PBE predicts that a sheet of SnGeSe2 (+1.2% biaxial strain in its plane) (remark: doubtful: the k-points may have missed a band edge, or a crossing of bands) has an ionization energy of 4.93 eV.
PBEsol predicts that a 2D slab of CdI2 (cadmium iodide) (in-plane strain: +0.75%, biaxial) has an ionization energy of 6.34 eV.
RPBE predicts that a 2D slab of SnTe (tin telluride) (remark: doubtful: the k-points may have missed a band edge, or a crossing of bands) has an ionization energy of 3.83 eV.
PBEsol gives a 2D slab of MnI2 (manganese iodide) (εxx = +2%, other strain components zero, x ∥ shortest lattice vector) an ionization energy of 5.47 eV.
PBEsol gives a 2D slab of HfS2Se6Sn3 (in-plane strain: -0.75%, biaxial) an ionization energy of 6.00 eV.
LAK gives a 2D slab of PSi (in-plane strain: +2%, biaxial) an ionization energy of 6.01 eV.
HSE06 predicts that a 2D slab of S2Se2SnZr has an ionization energy of 6.18 eV.
HSE06 predicts that a sheet of CdGeI4 has an ionization energy of 6.29 eV.
PBE gives a 2D slab of SnPt2Se6 (tin platinum selenide) an ionization energy of 5.48 eV.
HSE06@PBE gives a 2D slab of SnSe2 (tin selenide) an ionization energy of 6.50 eV.
revPBE gives a 2D slab of GeSb2Se4 (remark: doubtful) an ionization energy of 4.81 eV.
LDA gives a 2D slab of HfSSe (in-plane strain: +1.5%, biaxial) (remark: doubtful) an ionization energy of 5.90 eV.